Simulation summary

formula  symmetry  case  method  remark  ρ(300 K) [μΩ-cm]
BaAuSn  P63/mmc, no. 194  -  r2SCAN  -  78.2
ordered Zr1.5Ti0.5N  Amm2, no. 38  -  PBEsol  -  28.3
SrSn2  P-3m1, no. 164  -  PBEsol  doubtful  63.1
LaYCu2  Amm2, no. 38  on the lattice of LaYPd2  r2SCAN  -  65.9